Calculated properties

NdB3O6 (space group C2/c) | r2SCAN | enthalpy of formation: -2.96 eV/atom
Cu16NbP15N32 (space group I-4) | r2SCANh | enthalpy of formation: -0.32 eV/atom
Mg7Tl5 (space group C2/m) | r2SCAN+rVV10 | enthalpy of formation: -0.01 eV/atom
Au3Bi4Sm3 (space group I-43d) | HSE06+D3 | enthalpy of formation: -0.91 eV/atom